| formula | space group | case | theory | remark | result |
|---|---|---|---|---|---|
| the reaction N2H4* → 2 NH2* on Ru(0001) precovered with 2.9 CH2CHCH2 per nm² | - | 1.02 nm² cell | r2SCAN+rVV10//rev-vdW-DF2 | the same calculation in rev-vdW-DF2 missed its lab check on clean surfaces' barriers | forward barrier Ea,fwd, referenced to the adsorbed reactant 0.34 eV; activation energy of the reverse reaction from the separately adsorbed products 2.49 eV; transition-state destabilisation relative to the clean surface, both energies referenced to the gas (positive = less stable) 0.56 eV |
| decomposition of adsorbed CHC(O)CO to adsorbed CHCO and adsorbed CO on the Ir(100) surface | - | - | RPBE//rev-vdW-DF2 | - | forward barrier Ea,fwd, referenced to the adsorbed reactant 0.06 eV |
| gaseous Zr(SiMe3)(OMe)3 | - | name: trimethoxo(trimethylsilyl)zirconium | binary-encounter-Bethe (BEB) theory on G0W0 levels//ωB97X-D3(BJ) | not checked against measurements | peak total electron-impact ionisation cross-section 34.1 Å²; electron kinetic energy at the ionisation cross-section peak (E_peak) 72 eV |
| on Co(0001), the step Co(cyclo-C(CHCH3)CHCHCHCH)(a) → Co(a) + cyclo-C(CHCH3)CHCHCHCH(a) | - | - | harmonic transition-state theory on r2SCAN+rVV10//rev-vdW-DF2 | the same calculation in rev-vdW-DF2 missed its lab check on barriers; an adsorbate's ring lies on the surface, and has nearly left its metal; its magnetic state may differ from rev-vdW-DF2's | lg(k_fwd/s⁻¹) at 200 °C 9.9; lg(k_fwd/s⁻¹) at 300 °C 10.3; lg(k_fwd/s⁻¹) at 400 °C 10.6 |
| hexagonal AlTi2C | #194 | vacancy-mediated zirconium diffusion, on Al's site, paired with a vacancy of Al | r²SCAN | - | Bader charge on Zr in the most stable configuration 0.16 e; magnetic moment of Zr in the lowest-energy state 0.28 μ_B; relaxation volume Ω_rel of the lowest-energy state 4.3 Å³; minimum Zr-Ti distance in the ground state 2.90 angstrom; minimum Zr-Al distance in the ground state 3.05 angstrom |
| monoclinic HfO2 | #14 | tungsten–scandium complex (WHf–ScHf), in its lowest form at each charge | DD-r2SCAN | the supercell may bias an open shell's anisotropy; not checked against measurements | formation energy sensitivity to equibiaxial tensile strain in the (001) plane for the defect with charge 0, ∂E_form/∂ε 96 meV/%; formation energy change per unit tensile strain under [100] uniaxial stress, defect charge 0 28 meV/% |
| Ga2O3 with an amorphous structure | - | O atom (bonded to 3 Ga; 2.63 Å from the defect) at an O vacancy (charge +2; the missing O was bonded to 3 Ga; nearest metals Ga at 2.0 Å, Ga at 2.2 Å, Ga at 2.6 Å, Ga at 3.1 Å and Ga at 3.4 Å) | r²SCAN | not checked against measurements; a learned potential made the glass; without the cell's charged background, about 0.2 eV higher per unit of positive charge; with the core hole its sign may differ | initial-state ΔBE(O 1s) vs. the O mean in the defect-free film 1.01 eV; initial-state chemical shift of the O 1s XPS binding energy from the same atom's defect-free value 0.95 eV |
| a shorted capacitor of wurtzite Zn0.67Mg0.33O (0001) between W-ended WN(0001) electrodes | - | 8 cation planes thick, ordered alloy with zigzag chains of the rarer cation, NiAs-type WN strained to fit the film, single domain | r2SCAN+rVV10 | not checked against measurements; an interface reacted | through-thickness strain in the middle of the film relative to bulk strained to the same in-plane lattice 0.2 % |